Computed values

Q: What does r²SCAN on r²SCAN+rVV10 geometries give for the adsorbed product of the step O-H* + BCl3 → O-BCl2* + HCl on (101) face of alpha-cristobalite SiO₂ carrying 4.9 hydroxyls per square nanometre as single silanols (0.61 nm⁻² coverage) (remark: the product may have lower forms)?
A: The shift of the vacuum level by the adsorbate (relative to the adsorbate-free surface) is 0.10 eV.

Q: What does r²SCAN on r²SCAN+rVV10 geometries give for reacted ZnEt2 (split into C2H5Zn (on O) and C2H5 (on Al)) on amorphous Al₂O₃ surface at a coverage of 7.2 OH per nm² (0.45 nm⁻² coverage) (remark: one small patch, and a learned potential made the glass; the surface is metastable, as it has a lower form; other products may be lower)?
A: The shift of the vacuum level by the adsorbate (relative to the adsorbate-free surface) is 0.05 eV.

Task: estimate the r²SCAN on r²SCAN+rVV10 geometries result for intact adsorbed GaCl3 on amorphous InGaZnO₄ surface at a coverage of 6.9 OH per nm² (0.86 nm⁻² coverage) (remark: one small patch, and a learned potential made the glass; the surface is metastable, as it has a lower form; at best metastable, as a reacted form is lower).
Answer: shift of the vacuum level by the adsorbate (relative to the adsorbate-free surface) 0.63 eV

Q: What does r²SCAN on r²SCAN+rVV10 geometries give for the adsorbed product of the step HfCl4 → HfCl3* + Cl* on bare (101̄0) facet of hexagonal wurtzite ZnO (0.75 nm⁻² coverage) (remark: the product may have lower forms)?
A: The shift of the vacuum level by the adsorbate (relative to the adsorbate-free surface) is 0.43 eV.

Q: What does r²SCAN on r²SCAN+rVV10 geometries give for the adsorbed product of the step HfCl3* → HfCl2* + Cl* (earlier: HfCl4 dissociates at its bond to Cl) on bare monoclinic ZrO2(-111) (coverage 0.75 per nm²) (remark: the product may have lower forms)?
A: The shift of the vacuum level by the adsorbate (relative to the adsorbate-free surface) is 0.84 eV.

Task: estimate the r²SCAN on r²SCAN+rVV10 geometries result for intact adsorbed acetylacetone (enol) on bare MgO(100) surface (0.71 nm⁻² coverage) (remark: at best metastable, as a reacted form is lower).
Answer: shift of the vacuum level by the adsorbate (relative to the adsorbate-free surface) -0.64 eV

Q: What does r²SCAN on r²SCAN+rVV10 geometries give for reacted SiMe3(OMe) (split into C3H9OSi (on Si) and CH3 (on Si)) on clean Si(100)-p(2×2) with buckled dimers (0.85 nm⁻² coverage) (remark: other products may be lower)?
A: The shift of the vacuum level by the adsorbate (relative to the adsorbate-free surface) is -0.61 eV.

Q: What does r²SCAN on r²SCAN+rVV10 geometries give for the adsorbed product of the step SiMe3(NMe2) → SiMe3* + NMe2* on pristine (110) facet of rutile-type TiO₂ (0.87 nm⁻² coverage) (remark: the product may have lower forms)?
A: The shift of the vacuum level by the adsorbate (relative to the adsorbate-free surface) is -1.05 eV.

Q: What does r²SCAN on r²SCAN+rVV10 geometries give for reacted EtCOOH (split into C3H5O2 (on Hf) and H (on O)) on hydroxylated monoclinic HfO2(-111), with 2.3 terminal OH and 2.3 bridging OH per nm² (coverage 0.76 per nm²) (remark: other products may be lower)?
A: The shift of the vacuum level by the adsorbate (relative to the adsorbate-free surface) is -0.57 eV.

Task: estimate the r²SCAN on r²SCAN+rVV10 geometries result for reacted GeH4 (split into GeH3 (on Ge) and H (on Ge)) on bare Ge(100), with buckled dimers (p(2×2)) (coverage 0.78 per nm²) (remark: other products may be lower).
Answer: shift of the vacuum level by the adsorbate (relative to the adsorbate-free surface) -0.08 eV

Q: What does r²SCAN on r²SCAN+rVV10 geometries give for intact adsorbed TiI4 on β-Si3N4(0001) with 6.0 NH2 and 6.0 NH per nm² (coverage 0.67 per nm²) (remark: a bond of the surface opens)?
A: The shift of the vacuum level by the adsorbate (relative to the adsorbate-free surface) is 2.17 eV.

Task: estimate the r²SCAN on r²SCAN+rVV10 geometries result for intact adsorbed CO2 on bare AlN(101̄0) surface (1.08 nm⁻² coverage).
Answer: shift of the vacuum level by the adsorbate (relative to the adsorbate-free surface) 0.59 eV